{"compound": "AuLi", "space_group": "Pm-3m", "system": "on the lattice of AuMg", "method": "PET-OMat-S (machine-learned potential)", "elastic stiffness c11 [GPa]": 13.87, "elastic stiffness c12 [GPa]": 23.86, "elastic stiffness c44 [GPa]": 20.55}
{"compound": "SnGe2O6", "space_group": "C2/c, monoclinic", "method": "HSE06@PBE", "calculated band-gap energy [eV]": 4.07}